First-principles data

When the (110) surface of cubic BaSnO3 (space group Pm-3m) is calculated with r²SCAN, the surface energy per unit area is 1.4 J m⁻².
When a (001)-oriented FeMn6Rh surface (space group No. 123) is calculated with r²SCAN, the surface energy per unit area is 2.0 J m⁻².
We ran r2SCAN+rVV10 on the (112) surface of CaLa2Sb2 (space group I4/mmm) and found that its surface energy per unit area is 0.7 J m⁻².
We ran r²SCAN on a (201)-oriented AlTa surface (space group No. 123) and found that its surface energy per unit area is 2.3 J m⁻².
When the (10-11) surface of Ti3SiC2 (space group P63/mmc) is calculated with r2SCAN+rVV10, the surface energy per unit area is 2.6 J m⁻².
We ran r²SCAN on the (112) surface of Sr2NiWO6 (space group I4/m) and found that its surface energy per unit area is 1.2 J m⁻².
We ran r²SCAN on a (10-11)-oriented beta-NTa2 surface and found that its surface energy per unit area is 2.9 J m⁻².
When a (10-3)-oriented STe2Y6 surface (space group No. 14) is calculated with r²SCAN, the surface energy per unit area is 0.9 J m⁻².
When the (110) surface of La2Cu4Zn5 (space group Fmmm) is calculated with r²SCAN, the surface energy per unit area is 1.2 J m⁻².
When the (001) surface of ErYAl2O6 (space group Pmc21) is calculated with r²SCAN, the surface energy per unit area is 1.8 J m⁻².
We ran r2SCAN+rVV10 on a (33-1)-oriented MgTe3Zn2 surface (space group No. 9) and found that its surface energy per unit area is 0.4 J m⁻².
We ran r²SCAN on a (201)-oriented Hf2N4Y3 surface (space group No. 12) and found that its surface energy per unit area is 1.6 J m⁻².